formula	symmetry	system	theory	electronic density of states near the Fermi level (within about 0.4 eV) [states/eV per atom]	DOS spin polarization near E_F [%]	largest local spin magnetic moment μ_spin [Bohr magnetons]
YVZr2	P3m1	on the lattice of YHfZr2	PBE	1.377	3.80	1.410